DFT results

CdBeSe2 in Pna2_1 was studied in r2SCAN, an upper bound, where its E_nonpolar − E_polar equals 205.3 meV per atom and its polarization switching barrier equals 205.3 meV per atom.
AgHg2BS4 in Pmn2_1 was studied in r2SCAN, an upper bound, where its E_nonpolar − E_polar equals 154.8 meV per atom and its polarization switching barrier equals 154.8 meV per atom.
CsNbSBr4 in C2 was studied in r2SCAN, an upper bound, where its E_nonpolar − E_polar equals 65.5 meV per atom and its polarization switching barrier equals 65.5 meV per atom.
Within r2SCAN+rVV10, an upper bound, ordered Mg0.125Zn0.875O in P3m1 is found to have an E_nonpolar − E_polar of 42.8 meV per atom and a polarization switching barrier of 44.1 meV per atom.